Calculated properties

| Formula | Space group | Case | Theory | Result |
|---|---|---|---|---|
| WRu2Ni | #123 | - | optB86b-vdW | DOS near EF (about ±0.2 eV) 0.625 states/eV per atom; mean Fermi speed 4.456 10⁵ m/s; polycrystalline shear modulus in the Voigt-Reuss-Hill approximation 154.3 GPa; E_Hill 396.3 GPa; elastic stiffness constant C11 464.7 GPa; elastic stiffness constant C12 191.5 GPa |
| Y2S | #186 | fixed Sc2S cell | HSE | DOS near EF (about ±0.2 eV) 0.462 states/eV per atom |
| Zr3FeO | #221 | fixed Zr3TiO cell | r²SCAN | DOS near EF (about ±0.2 eV) 0.809 states/eV per atom; spin polarization near the Fermi level -25.84 %; maximum spin magnetic moment on a single atom 3.188 μ_B |
| Co2PtPdSi2 | #99 | - | GGA-PBEsol | DOS near EF (about ±0.2 eV) 0.761 states/eV per atom; polycrystalline shear modulus in the Voigt-Reuss-Hill approximation 72.28 GPa; E_Hill 196.2 GPa; elastic stiffness constant C11 291.7 GPa; elastic stiffness constant C12 179.7 GPa; elastic stiffness constant C13 192.8 GPa |
| BaCaAuAg | Amm2 | - | vdW-DF2 | DOS near EF (about ±0.2 eV) 0.659 states/eV per atom; mean Fermi speed 4.284 10⁵ m/s |
| W2GeSi3 | C2 | - | HSE03+SOC | DOS near EF (about ±0.2 eV) 0.263 states/eV per atom |
| La2RuC | Immm | - | GGA-PBEsol | DOS near EF (about ±0.2 eV) 0.844 states/eV per atom; mean Fermi speed 3.779 10⁵ m/s; polycrystalline shear modulus in the Voigt-Reuss-Hill approximation 19.94 GPa; E_Hill 52.27 GPa; directionally averaged bare plasma frequency 4.045 eV; direction-averaged ρλ 13.93 10⁻¹⁶ Ω m² |
| Fe3Zn | #221 | - | optB86b-vdW | DOS near EF (about ±0.2 eV) 0.887 states/eV per atom; mean Fermi speed 2.915 10⁵ m/s; spin polarization near the Fermi level 1.06 %; maximum spin magnetic moment on a single atom 2.343 μ_B |
| cubic perovskite BaOsO3 | - | - | HSE | DOS near EF (about ±0.2 eV) 0.663 states/eV per atom |
| C54 TiSi2 | Fddd | -1.2% biaxial strain in the (001) plane | HSE | DOS near EF (about ±0.2 eV) 0.287 states/eV per atom; ΔE vs. the undeformed cell 4.309 meV per atom; average in-plane normal stress (+ tensile, − compressive) -4.340 GPa |
| BaLaZr2O5 | #123 | fixed BaLaTi2O5 cell | MS1 | DOS near EF (about ±0.2 eV) 0.158 states/eV per atom |
| TaNb2Ti2Mo | #65 | - | GGA-PBEsol | DOS near EF (about ±0.2 eV) 1.487 states/eV per atom; polycrystalline shear modulus in the Voigt-Reuss-Hill approximation 45.17 GPa; E_Hill 124.5 GPa; Voigt-Reuss-Hill Poisson ratio ν_VRH 0.378; aggregate compressional wave velocity VP 4.992 km s⁻¹; transverse acoustic velocity vT in polycrystalline form 2.215 km s⁻¹ |